DFT results

crystal, space group, system, functional, theoretical Eg (direct) [eV], experiment
TaVO5, Cmcm, at 4 gigapascals, r2SCAN meta-GGA, 1.629, -
Pb2SeSO6, Pm, -, HSE06@PBE, 4.097, -
rock-salt rubidium bromide, Fm-3m, at 2 gigapascals, AM05, 4.616, "RbBr (rocksalt, Fm-3m) at ambient pressure: band gap 7.4 eV"
K5PH2, P4/mmm, -, r2SCAN+D3(BJ), 0.727, -
MgCdSiGeO6, R3, "(0001) in-plane biaxial strain of +2.25%, no out-of-plane cell relaxation", DFT (PBE), 2.502, -
wurtzite magnesium telluride, P63mc, +0.8% strain applied along the [0001] axis, GW (G₀W₀@PBEsol), 3.481, "unstrained MgTe (β, wurtzite, P63mc): band gap 3.49 eV (direct)"
AlB2N3, Cmc21, -, r2SCAN meta-GGA, 4.986, -
SnSiO4, Cmmm, -, HSE06 hybrid DFT, 3.694, -
GaAl5P6, Cm, -0.8% strain applied along the [010] axis, DFT (PBEsol), 1.578, -
BaSnO2, P4mm, "(001) in-plane biaxial strain of -2.25%, no out-of-plane cell relaxation", r2SCAN meta-GGA, 1.551, -
Mg4ZrN4, P-43m, +1% biaxial strain in the (001) plane, PBE0@PBE, 4.453, -
HfZrS2Se2, -, "2D form, isotropic in-plane strain of +3%", HSE06@PBE, 2.025, -